First-principles data

We ran unimolecular rate theory on ωB97M-V//PBE0-D3(BJ) on gaseous Mo(PhEt)2 (10 Pa in 100 Pa of N2, PhEt: ethylbenzene) (remark: this method missed its lab check on main-group rates) and found that its log10 of the upper limit to the total single-step unimolecular decomposition rate in s⁻¹ at 100 °C is -24.3, its log10 of the upper limit to the total single-step unimolecular decomposition rate in s⁻¹ at 200 °C is -14.9, its log10 of the upper limit to the total single-step unimolecular decomposition rate in s⁻¹ at 300 °C is -8.8, its log10 of the upper limit to the total single-step unimolecular decomposition rate in s⁻¹ at 400 °C is -4.5 and its lower-limit temperature for total one-step unimolecular decomposition at 0.01 s⁻¹ is 475 °C.
We ran ωB97M-V//ωB97X-D3(BJ) on gaseous TiCl3(OiPr) (name: trichloro(isopropoxo)titanium) (remark: not checked against measurements; the ion is at best metastable) and found that its AIE is 10.19 eV.